DFT-PBEsol run on CaTa₂O₆ (calcium metatantalate) [#123] (remark: without LO-TO splitting) finished: highest zone-center phonon = 916 cm-1
DFT-HSE06 run on LaZr₂Ge [#63] finished: density of states within about 0.2 eV of the Fermi level = 0.792 states/eV per atom
DFT-HSE06 run on Nb₂VAu₂ [#139] finished: density of states within about 0.2 eV of the Fermi level = 0.589 states/eV per atom
DFT-r2SCAN run on UTcC₂ [#62], +3% shear strain between [001] and [100] finished: density of states within about 0.4 eV of the Fermi level = 1.183 states/eV per atom, energy relative to the unstrained cell = 3.825 meV/atom, shear stress = 3.548 GPa